[r2SCAN on r2SCAN+rVV10 geometries] amorphous Al2O3 with 7.2 F atoms/nm², surface Al atom (bonded to 4 O and F; 6.3 Å below the adsorbate-free surface's top heavy atom) beside intact adsorbed MgCp2, coverage = 0.90/nm2 (remark: one small patch, and a learned potential made the glass; the surface is metastable, as it has a lower form; partly dissociated, with a bond stretched by over 18%; a bond of the surface opens): Bader charge of Al (ground state) = 2.51 e, Bader charge of Al (with the core hole, counting its charge) = 3.00 e
[r2SCAN on r2SCAN+rVV10 geometries] clean (10-10)-oriented AlN surface, surface Al atom (bonded to 3 N, and to C of the adsorbate; level with the adsorbate-free surface's top heavy atom; one of 2 alike) beside adsorbed RuCp2 (with a ligand detached from its metal), coverage = 1.08/nm2 (remark: partly dissociated, with a bond stretched by over 18%): Bader charge of Al (ground state) = 2.37 e, Bader charge of Al (with the core hole, counting its charge) = 2.49 e